Calculated properties

Pt1 S2 Se2 Sn1 in Cm, ultrathin sheet, 1L | r2SCAN+D3(BJ)-ATM+SOC (remark: doubtful: it includes the strain energy of another functional's geometry) | formation energy: -0.43 eV atom⁻¹
ordered Mn₈Si₀.₅Ge₀.₅ in C2/m | DFT (r2SCAN) (remark: doubtful: a missing or small moment may come from starting with too little spin, or none) | formation energy: 0.38 eV atom⁻¹
Al4 Au3 Ga1 La2 in P4̄m2 | PET-MAD-S 1.6 (machine-learned potential) | formation energy: -0.81 eV atom⁻¹
Cd2 Mg1 Se2 Te1 in P3m1 | DFT (r2SCAN) | formation energy: -0.90 eV atom⁻¹
Ir3 S2 Te4 in C2/m | DFT (r2SCAN) | formation energy: -0.37 eV atom⁻¹
Pd1 Te8 Ti1 Zr2 in Pm, ultrathin sheet, 1L | r2SCAN+rVV10 | formation energy: -0.69 eV atom⁻¹
Ga2 Ni1 Rh3 in P4/mmm | r2SCAN+rVV10 | formation energy: -0.50 eV atom⁻¹
ordered Ta₀.₇₅Nb₁.₂₅N₃ in Pm | GAM (remark: doubtful: it includes the strain energy of another functional's geometry) | formation energy: -0.27 eV atom⁻¹